First-principles data

With r²SCAN+rVV10, we obtain for B(OMe)3 adsorbed on bare Cu(111) (intact molecule, surface coverage 1.14 nm^-2) a shortest nonbonded distance from adsorbate H to surface Cu of 2.49 Å.